First-principles data

SG4 run on CsCl-type CaPd (Pm-3m) finished: density of states within about 0.4 eV of the Fermi level = 0.393 states/eV per atom
HLE16 run on monoclinic Na2HOBr (010) (P21/m), 7.4 Å film finished: ionization energy = 7.13 eV
HSE12s run on Y3Si (Pnma) finished: density of states within about 0.4 eV of the Fermi level = 0.928 states/eV per atom
r²SCAN run on hexagonal Y3RhGa3Sn2 (10-10) (P-62m), 12.4 Å film finished: surface energy = 0.90 J/m2
PBEsol run on full-Heusler TiNi2Sn (110), 8.5 Å film (remark: doubtful) finished: density of states within about 0.2 eV of the Fermi level = 0.872 states/eV per atom
PBEsol run on trigonal Ba6RhSb2 (P31m), N_i^0, 27-atom cell finished: density of states within about 0.4 eV of the Fermi level = 0.766 states/eV per atom
LDA run on orthorhombic AuAg5Zn6 (Cmmm) (remark: doubtful: it includes the strain energy of another functional's geometry) finished: formation energy = -0.07 eV/atom
SevenNet-0 (machine-learned potential) run on monoclinic Cu3AgBi2O6 (P21/c) finished: shear modulus (Hill average) = 19.90 GPa, Young's modulus (Hill average) = 56.11 GPa, highest zone-centre vibration of the computed cell = 504.8 cm⁻¹, Poisson's ratio (Hill average) = 0.410, longitudinal speed of sound in a polycrystal = 4.060 km/s, transverse speed of sound in a polycrystal = 1.586 km/s
TASK run on monoclinic Y5S6 (C2/m) finished: theoretical band gap = 0.00 eV
WC run on cubic AgAt (110) (F-43m), 7.0 Å film (remark: doubtful: it includes the strain energy of another functional's geometry) finished: surface energy = 0.09 J/m2
HISS run on monoclinic W10GeSi5 (C2), Ga_Si (next to 2 Ge and 8 W), 1 in 10 finished: density of states within about 0.4 eV of the Fermi level = 0.388 states/eV per atom
r²SCAN+rVV10 run on CrPO4F (C2/c), N substituting for O (site 1 of 2), 1 in 16 finished: net spin moment of the cell = 7 μB, largest spin moment on one atom = 1.891 μB
r²SCAN+SOC run on hexagonal Zr3O (P6322), Nb_Zr, 1 in 18 finished: density of states within about 0.4 eV of the Fermi level = 0.627 states/eV per atom
MS0 run on IrRh (Pmmn), (110) surface, 11.0 Å film finished: density of states within about 0.2 eV of the Fermi level = 1.187 states/eV per atom
MACE-MPA-0 (machine-learned potential) run on monoclinic Cd6S5Se (C2), Vac_Cd^0 (site 2 of 3), 36-atom cell, from the pure elements finished: formation energy = 2.50 eV
r²SCAN+SOC run on Hf2ZrIrN (Cmcm), Sn substituting for Ir, 1 in 6 finished: density of states within about 0.4 eV of the Fermi level = 0.502 states/eV per atom
PBEsol run on monoclinic Cd6S2Se3Te (Cm), Bi_Se (site 2 of 3), 1 in 9 (remark: doubtful: the moment doesn't fit the electron count, so bands are partly filled on this k-mesh) finished: net spin moment of the cell = 0.865 μB, largest spin moment on one atom = 0.167 μB
r²SCAN run on Ir3B2 (Fdd2), neutral B vacancy, 30-atom cell finished: density of states within about 0.4 eV of the Fermi level = 0.618 states/eV per atom
r²SCAN run on monoclinic InAl5N3As3 (Cm), P_As (site 2 of 3), 1 in 9 finished: substitution energy = -0.45 eV
PBEsol run on double perovskite Cs2NaBiCl6, O_Cl, 1 in 18 finished: substitution energy = 1.98 eV
r²SCAN-L run on monoclinic Ni2VPO7 (Cm) finished: largest spin moment on one atom = 1.646 μB
r²SCAN run on monoclinic BaGe6 (P21/m), Cs_Ba, 1 in 4 finished: lattice constant a = 4.707 Å, lattice constant b = 12.71 Å, lattice constant c = 5.954 Å, mean distance from the doped site to its 18 nearest neighbours = 3.653 Å, change in volume per atom = 1.323 %
PBEsol run on orthorhombic Ti4NiAgAl6 (Imm2), O_i^0, 24-atom cell finished: density of states within about 0.4 eV of the Fermi level = 0.586 states/eV per atom
SOGGA run on tetragonal Ni3PtPd8Tl4 (I4/mmm) finished: volume = 15.3 Å³/atom